Computed values

According to DFT (r2SCAN), Co incorporated on the Mn sublattice (Co_Mn) in VMoMn4 (F-43m, No. 216) (1 out of 16) has an average DOS within approximately ±0.4 eV of the Fermi level of 1.294 states/eV per atom.
According to hybrid DFT (HSE06), Hf3Zr2CN4 (R3m) has an average DOS within approximately ±0.4 eV of the Fermi level of 0.238 states/eV per atom.
At the DFT (PBEsol) level, La4Ag3Cu (P4/mmm, No. 123) shows an average DOS within approximately ±0.4 eV of the Fermi level of 1.054 states/eV per atom.
According to DFT (PBEsol), CsUTiTe5 (Pmma, No. 51) has an average DOS within approximately ±0.4 eV of the Fermi level of 0.901 states/eV per atom, a spin polarization near E_F of 59.30 % and a maximum atom-resolved spin moment of 1.742 Bohr magnetons.
According to mTASK, a neutral Sr vacancy (V_Sr) in Sr2Ir4ZnSn3 (P-4m2, No. 115) (30 atoms per supercell) has an average DOS within approximately ±0.4 eV of the Fermi level of 0.349 states/eV per atom.
At the hybrid DFT (HSE06) level, Ba2Pd6GaAs (R-3m, No. 166) (remark: doubtful: the average over energy may be far from the value at the Fermi level itself, and can even change the other way) shows an average DOS within approximately ±0.4 eV of the Fermi level of 0.205 states/eV per atom.
According to HSE12s, V6Cr4MoIn (Immm, No. 71) has an average DOS within approximately ±0.4 eV of the Fermi level of 0.635 states/eV per atom.
According to r2SCAN+rVV10, Cd incorporated on the Cu sublattice (Cd_Cu) in CoAu2CuSn4 (P2/m, No. 10) (1 out of 4) has an average DOS within approximately ±0.4 eV of the Fermi level of 0.459 states/eV per atom.
According to r2SCAN+SOC, Pb incorporated on the Al sublattice (Pb_Al) in Y3Zn9Al2 (C2/m, No. 12) (1 out of 4) has an average DOS within approximately ±0.4 eV of the Fermi level of 0.403 states/eV per atom.
According to r2SCAN+D3(BJ)-ATM, Ca incorporated on the Sr sublattice (Ca_Sr) (14-fold site) in Sr3CuSn3 (P-1, No. 2) (1 out of 12) has an average DOS within approximately ±0.4 eV of the Fermi level of 0.306 states/eV per atom.
At the MS-PBEl level, Ru2Co3NiAl6 (Pmmm) shows an average DOS within approximately ±0.4 eV of the Fermi level of 0.362 states/eV per atom.
According to DFT (LDA), VAu7Cu8 (I4/mmm, No. 139) (middle impurity pair) has an average DOS within approximately ±0.4 eV of the Fermi level of 0.475 states/eV per atom, a spin polarization near E_F of 21.93 % and a maximum atom-resolved spin moment of 2.052 Bohr magnetons.
At the hybrid DFT (HSE06) level, AgNi5Te8 (I-4m2, No. 119) shows an average DOS within approximately ±0.4 eV of the Fermi level of 0.500 states/eV per atom.
According to hybrid DFT (HSE06), Mg incorporated on the Sc sublattice (Mg_Sc) (8-fold site) in Sc4IrPt2Zn (R-3m, No. 166) (1 out of 16) has an average DOS within approximately ±0.4 eV of the Fermi level of 0.349 states/eV per atom.
According to DFT (PBEsol), Hg incorporated on the Ga sublattice (Hg_Ga) in Mg3Ga (Pmmn, No. 59) (1 out of 8) has an average DOS within approximately ±0.4 eV of the Fermi level of 0.389 states/eV per atom.
At the hybrid DFT (HSE06) level, Sr3PtIn3Sn2 (P31m, No. 157) shows an average DOS within approximately ±0.4 eV of the Fermi level of 0.341 states/eV per atom.
According to r2SCAN+D3(BJ)-ATM+SOC, Ca4Au3Sb (I4/mmm, No. 139) has an average DOS within approximately ±0.4 eV of the Fermi level of 0.402 states/eV per atom.
At the r2SCAN+D3(BJ)-ATM level, a neutral O interstitial (O_i) in Ti10CuSb5 (C2, No. 5) (32 atoms per supercell) shows an average DOS within approximately ±0.4 eV of the Fermi level of 0.774 states/eV per atom.
According to DFT (PBEsol), Ca4RhPd3 (P4/mmm) has an average DOS within approximately ±0.4 eV of the Fermi level of 0.397 states/eV per atom.
At the MS-PBEl level, a neutral Al vacancy (V_Al) (4-fold site) in Ba2MgAl3Ge4 (P-4m2, No. 115) (30 atoms per supercell) shows an average DOS within approximately ±0.4 eV of the Fermi level of 0.189 states/eV per atom.
According to hybrid DFT (HSE06), a neutral Te vacancy (V_Te) (4-fold site) in Sc3Te4 (Cmmm, No. 65) (28 atoms per supercell) has an average DOS within approximately ±0.4 eV of the Fermi level of 0.413 states/eV per atom.
At the hybrid DFT (HSE06) level, Sc3Pt2Au (P4/mmm) shows an average DOS within approximately ±0.4 eV of the Fermi level of 0.445 states/eV per atom.
According to hybrid DFT (HSE06), Mo incorporated on the Fe sublattice (Mo_Fe) in FePd3 (P63/mmc, No. 194) (1 out of 6) has an average DOS within approximately ±0.4 eV of the Fermi level of 0.305 states/eV per atom, a spin polarization near E_F of -3.32 %, a net spin magnetisation per cell of 22.53 Bohr magnetons and a maximum atom-resolved spin moment of 3.893 Bohr magnetons.
According to DFT (PBEsol), Ru substituting for Pt (site 1 of 3) in Pt3Al (P4/mbm) (1 in 24) has an average DOS within approximately ±0.4 eV of the Fermi level of 0.628 states/eV per atom.
At the r2SCAN-L level, Pt7Ag4 (C2/m, No. 12) shows an average DOS within approximately ±0.4 eV of the Fermi level of 0.749 states/eV per atom.
At the DFT (r2SCAN) level, Y6In2O (Fm-3m, No. 225) shows an average DOS within approximately ±0.4 eV of the Fermi level of 0.869 states/eV per atom.
According to LAK, a neutral Ca-on-Al antisite defect (Ca_Al) (12-fold site) in CaMn4Al8 (Immm, No. 71) (26 atoms per supercell) has an average DOS within approximately ±0.4 eV of the Fermi level of 0.513 states/eV per atom, a spin polarization near E_F of -37.40 %, a net spin magnetisation per cell of 21.71 Bohr magnetons and a maximum atom-resolved spin moment of 3.018 Bohr magnetons.
At the DFT (r2SCAN) level, Mo incorporated on the vanadium sublattice (Mo_V) in ZrVAg (P4/nmm, No. 129) (1 out of 8) shows an average DOS within approximately ±0.4 eV of the Fermi level of 0.834 states/eV per atom.
According to DFT (PBEsol), RbAu3Sn (R3m, No. 160) has an average DOS within approximately ±0.4 eV of the Fermi level of 0.211 states/eV per atom.
At the HSEsol level, a neutral W vacancy (V_W) in WMoIrRh (Pmmm, No. 47) (32 atoms per supercell) shows an average DOS within approximately ±0.4 eV of the Fermi level of 0.500 states/eV per atom.
At the WC level, Pb substituting for In in Pt7In (Fm-3m) (1 in 4) shows an average DOS within approximately ±0.4 eV of the Fermi level of 1.037 states/eV per atom.
At the hybrid DFT (HSE06) level, Ta15ScNb14C15 (P31m, No. 157) shows an average DOS within approximately ±0.4 eV of the Fermi level of 0.252 states/eV per atom.